Simulation summary

| compound | space group | system | theory | remark | formation energy [eV] |
|---|---|---|---|---|---|
| TaW2CN2 | P3m1 | neutral W vacancy (next to 6 N), 24-atom cell, from the pure elements | LAK | doubtful: it includes the strain energy of another functional's geometry | -0.5 |
| Ta₃W₂Mo₃P₈ | Pm | neutral antisite W on the Ta sublattice (site 2 of 3), 32-atom cell, chemical potentials of the pure elements | r2SCAN+SOC | doubtful: it includes the strain energy of another functional's geometry | 1.2 |
| Ba₃NbTi₂O₉ | P-3m1 | neutral missing O atom (next to 1 Nb and 1 Ti), 30-atom cell, chemical potentials of the pure elements | PBEsol | - | 6.1 |
| Co₅PtAl₆ | Cmmm | neutral antisite Al on the Co sublattice (site 3 of 3), 36-atom cell, chemical potentials of the pure elements | HSE06 | doubtful: it includes the strain energy of another functional's geometry | 0.7 |
| MgPd7Te2 | I4/mmm | neutral Pd vacancy (8-fold site), 30-atom cell, from the pure elements | TM | doubtful: it includes the strain energy of another functional's geometry | 0.6 |
| Ba₂SrPd₉ | C2/m | neutral Ba self-interstitial, 36-atom cell, chemical potentials of the pure elements | r2SCAN+SOC | doubtful: it includes the strain energy of another functional's geometry | 1.7 |
| Zr₄AuIn₃ | P4/mmm | neutral antisite Au on the In sublattice (site 1 of 2), 32-atom cell, chemical potentials of the pure elements | HSE06 | doubtful: it includes the strain energy of another functional's geometry | 0.0 |
| Sr3TiFe2O9 | P-3m1 | neutral Sr vacancy (site 1 of 2), 45-atom cell, from the pure elements | PBEsol | - | 7.6 |
| Sc₄PdZnAl₂ | R-3m | neutral missing Al atom, 32-atom cell, chemical potentials of the pure elements | PBEsol | - | 1.5 |
| TiVW₄N₆ | Pm | neutral missing N atom (site 1 of 6), 24-atom cell, chemical potentials of the pure elements | rev-vdW-DF2 | doubtful: it includes the strain energy of another functional's geometry | 1.9 |
| TiIrRhGa | I-4m2 | neutral antisite Rh on the Ti sublattice, 32-atom cell, chemical potentials of the pure elements | r2SCAN+SOC | doubtful: it includes the strain energy of another functional's geometry | 2.4 |
| FeNiB | Pmma | neutral missing Fe atom (11-fold site), 36-atom cell, chemical potentials of the pure elements | r2SCAN+rVV10 | doubtful: it includes the strain energy of another functional's geometry | 1.7 |
| La2CoCuC | P4/mmm | neutral Co interstitial, 30-atom cell, from the pure elements | PET-OMat-S (machine-learned potential) | - | 0.8 |
| ordered In₀.₅Ga₀.₅P | P-4m2 | neutral antisite P on the In sublattice (site 1 of 2), 32-atom cell, chemical potentials of the pure elements | LDA | doubtful: it includes the strain energy of another functional's geometry | 2.1 |
| Mg₃Zn₃S₄Te₂ | P3m1 | neutral missing Mg atom (site 3 of 3), 36-atom cell, chemical potentials of the pure elements | r2SCAN+rVV10 | doubtful: it includes the strain energy of another functional's geometry | 2.9 |
| Mg₂Cd₂HgTe₅ | C2 | neutral antisite Hg on the Cd sublattice, 30-atom cell, chemical potentials of the pure elements | PBEsol | - | 0.5 |
| ScCu₉Al₂ | C2/m | neutral antisite Al on the Cu sublattice (7-fold site), 36-atom cell, chemical potentials of the pure elements | HSE06 | doubtful: it includes the strain energy of another functional's geometry | -0.7 |
| Pt₇PdGe₃Si₅ | Pm | neutral missing Si atom (site 4 of 5), 32-atom cell, chemical potentials of the pure elements | MS-PBEl | doubtful: it includes the strain energy of another functional's geometry | 1.3 |
| Ti₃WGeSi₇ | P2 | neutral missing Si atom (site 5 of 7), 36-atom cell, chemical potentials of the pure elements | r2SCAN+SOC | doubtful: it includes the strain energy of another functional's geometry | 2.1 |
| Cd₂HgTe₃ | P-4m2 | neutral missing Te atom (site 2 of 3), 24-atom cell, chemical potentials of the pure elements | BLYP | doubtful: it includes the strain energy of another functional's geometry | 0.6 |
| IrCo₃Si₂ | Pmc2₁ | neutral antisite Co on the Ir sublattice, 24-atom cell, chemical potentials of the pure elements | LDA | doubtful: it includes the strain energy of another functional's geometry | 0.3 |
| NaPd₃Si₂ | Imm2 | neutral missing Si atom (site 2 of 2), 36-atom cell, chemical potentials of the pure elements | MS-PBEl | doubtful: it includes the strain energy of another functional's geometry | 2.1 |
| Ca3TaO6 | R-3 | neutral O vacancy (site 2 of 2), 40-atom cell, from the pure elements | PBEsol | - | -0.8 |
| SiO2 | P1 | neutral B interstitial, 24-atom cell, Si-rich | HSE06 | doubtful: it includes the strain energy of another functional's geometry | 3.7 |